crystal, theory, remark, nearest-neighbour distance to Rh at the preferred adsorption site [Å], "height h at the preferred adsorption site, above the top atom of the clean surface [Å]", Bader charge at the preferred adsorption site [e], adatom spin moment magnitude (Hirshfeld) at the preferred adsorption site [μ_B]
Cu adatom on Rh(100), r²SCAN+rVV10, the program warned about an electronic state, 2.51, 1.62, 0.16, 0.00